## CCl3F3Si [C2/m], +2.4% uniaxial strain along [100]
r2SCAN+D3(BJ)-ATM results
remark: doubtful
hole effective mass (harmonic mean over directions): 2.869 m_0

## In₂AlGa₂P₄As [#8], -1.2% strain applied along the [100] axis
r2SCAN results
hole effective mass (harmonic mean over directions): 0.336 m_0
energy difference ΔE with respect to the unstrained lattice: 1.363 meV per atom
uniaxial stress (tension positive): -1.539 GPa

## pyrochlore Bi₂Sn₂O₇, (110)-plane biaxial strain: -1%
r2SCAN results
remark: doubtful
hole effective mass (harmonic mean over directions): 2.928 m_0

## C20H17N3O3 [P1], at 0.5 GPa
LDA results
remark: doubtful
hole effective mass (harmonic mean over directions): 8.413 m_0

## BeGeN2 [I-42d]
r2SCAN results
hole effective mass (harmonic mean over directions): 0.524 m_0
Voigt–Reuss–Hill shear modulus: 153.4 GPa
E_VRH: 369.2 GPa
c11: 333.4 GPa
c12: 140.2 GPa

## C₃H₁₂BN [#160], under an applied pressure of 3 GPa
LDA results
hole effective mass (harmonic mean over directions): 2.610 m_0

## Li₂CdPbO₄ [#10]
r2SCAN results
hole effective mass (harmonic mean over directions): 1.088 m_0

## K₂SeCl₂Br₄ [#87]
r2SCAN results
remark: doubtful
hole effective mass (harmonic mean over directions): 1.306 m_0

## InSiO₃ [#162], ε = -3% along [11̄00], all other strain components zero
LDA results
hole effective mass (harmonic mean over directions): 0.985 m_0

## Cs2K2HgSb2 [R-3m]
PBEsol results
hole effective mass (harmonic mean over directions): 1.101 m_0
Voigt–Reuss–Hill shear modulus: 4.26 GPa
E_VRH: 11.42 GPa
c11: 18.71 GPa
c12: 6.56 GPa

## C₄H₂₀B₄Cl₂N₂O₆ [#2], under an applied pressure of 3 GPa
HISS+SOC results
remark: doubtful
hole effective mass (harmonic mean over directions): 4.281 m_0

## AgVO₃ [#148]
PBEsol results
hole effective mass (harmonic mean over directions): 1.914 m_0

## C₅H₁₀N₂Se₂ [#15]
LDA results
hole effective mass (harmonic mean over directions): 2.403 m_0

## Ta₂O₅ [#12], (010)-plane biaxial strain: -2.25%
PBEsol results
hole effective mass (harmonic mean over directions): 1.245 m_0
energy difference ΔE with respect to the unstrained lattice: 8.673 meV per atom
avg. in-plane stress (+ = tension): -3.280 GPa

## Li2SrSe2 [P-3m1]
LDA (VWN) results
hole effective mass (harmonic mean over directions): 0.497 m_0

## C₇H₇ClO₄ [#2], (010)-plane biaxial strain: +1.5%
r2SCAN+D3(BJ) results
remark: doubtful
hole effective mass (harmonic mean over directions): 5.361 m_0